## Br/Si3/H under 1.5% tensile strain with a sheet hole density of 1.6×10¹³ cm⁻²
r2SCAN meta-GGA results
Stark shift of the gap: 33 meV
capacitance-equivalent thickness: 1.40 nm